Simulation summary

DFT (r2SCAN) run on CoIrS4 [P21/c] finished: volume = 15.0 Å³ per atom
DFT (r2SCAN) run on tetragonal Ga2Ni2La [I4/mmm] finished: volume = 17.6 Å³ per atom
DFT (r2SCAN) run on rhombohedral GaHf2N [R-3m] finished: volume = 15.4 Å³ per atom
DFT (r2SCAN) run on orthorhombic MoErB4 [Pbam] finished: volume = 10.4 Å³ per atom
DFT (r2SCAN) run on tetragonal Zn2MgBa3 [P4/mmm] finished: volume = 36.4 Å³ per atom
DFT (r2SCAN) run on Ti4MnRh5 [P4/mmm] finished: volume = 14.6 Å³ per atom
r²SCAN+rVV10 run on FrBiHgTe3 [Cmcm] finished: volume = 38.1 Å³ per atom
r²SCAN+rVV10 run on KAgHfCl6 [P-31c] finished: volume = 28.6 Å³ per atom
DFT (r2SCAN) run on tetragonal RuCo4Hf5 [P4/mmm] finished: volume = 16.1 Å³ per atom
DFT (r2SCAN) run on ScCo2Si2 [I4/mmm] finished: volume = 13.4 Å³ per atom
DFT (r2SCAN) run on monoclinic Ir5Rh4Co2 [C2/m] finished: volume = 13.6 Å³ per atom
DFT (r2SCAN) run on tetragonal PtCoMn6 [P4/mmm] finished: volume = 13.5 Å³ per atom